intermetallic Co2ZnSn [P4/mmm, tetragonal]
functional: PBEsol
cell parameter a: 3.023 angstrom
lattice parameter c: 5.668 angstrom
density ρ: 9.682 g/cm^3
average nearest-neighbor distance ⟨dNN⟩: 2.548 angstrom
shortest interatomic distance d_min: 2.530 angstrom

platinum palladium silicide (PtPdSi2) [Pmn21, orthorhombic], point defect V_Si^{×} (site 2 of 2), 32-atom simulation cell
functional: PBEsol
electronic density of states near the Fermi level (within about 0.4 eV): 0.249 states/eV per atom

tantalum niobium molybdenum carbide (Ta2Nb2Mo2C3) [C2/m, monoclinic]
functional: PET-MAD-S 1.6 (machine-learned potential)
GH: 100.1 GPa
VRH-averaged elastic modulus E: 262.9 GPa

TaTi2Si3C6 [P3m1, trigonal], point defect Bi_Ti (site 2 of 2), 1 in every 6 substituted
functional: PBE
remark: doubtful: the average over energy may be far from the value at the Fermi level itself, and can even change the other way
electronic density of states near the Fermi level (within about 0.4 eV): 0.204 states/eV per atom

ordered In0.8Ga0.2As0.8Sb0.2 [Cm, monoclinic], point defect As_In^{×} (site 2 of 4), 30-atom host supercell, chemical potentials taken from the elemental phases
functional: PBE
remark: doubtful: it includes the strain energy of another functional's geometry
defect formation enthalpy ΔHf: 1.5 eV

2H-copper(I) gallium oxide [P63/mmc, hexagonal], (11-20)-oriented surface, 6.0 Å thick
functional: PBE
average nearest-neighbor distance ⟨dNN⟩: 1.868 angstrom
height difference between the highest and lowest nuclei in the film: 4.728 angstrom
shortest interatomic distance d_min: 1.850 angstrom

intermetallic Pt2Pd2Al3Zn [Fmm2, orthorhombic]
functional: LDA
remark: doubtful: it includes the strain energy of another functional's geometry
energy of mixing ΔE_mix (reference states: PtPdZn2 and PtPdAl2, both in space group Pmmm): -7.699 meV per atom

LiTaO3 (lithium metatantalate) [P4/mbm, tetragonal]
functional: LDA
theoretical E_gap: 2.3 eV
experiment: LiTaO3 (R3c): band gap 4.7 eV

Nb (columbium), (111)-oriented surface, 5.7 Å thick
functional: PET-MAD-S 1.6 (machine-learned potential)
surface energy per unit area: 2.7 J m⁻²
experiment: Nb (Im-3m): mean surface energy 2.21 J/m² (at melting point, in vacuum, zero creep)

Al3P2As [P3m1, trigonal], (11-20)-oriented surface, 3.9 Å thick
functional: PBE+D3
ionization energy: 5.7 eV

orthorhombic platinum monosilicide [Pnma, orthorhombic], (100)-oriented surface, 11.2 Å thick
functional: PBEsol
surface energy per unit area: 1.8 J m⁻²

ordered BiSbS1.5Te1.5 [Cm, monoclinic], (010)-oriented surface, 4.1 Å thick
functional: PBEsol
theoretical Eg^dir: 1.462 eV